Calculated properties

monoclinic HfO2 (P21/c), interstitial Ru, charge +3, spin 1/2, about Ci symmetry, nucleus: Ru with 6 O at 1.98 to 2.18 Å and 2 Hf at 2.58 Å, part of the defect and with the most spin by r²SCAN on HSE06 geometries (remark: transition-metal guests' couplings missed their lab check; the orbital term is left out, and may be large) → one third of the trace of the ¹⁰¹Ru hyperfine tensor 88.0 MHz, ¹⁰¹Ru anisotropic hyperfine constant b (A∥ = a + 2b) 31.5 MHz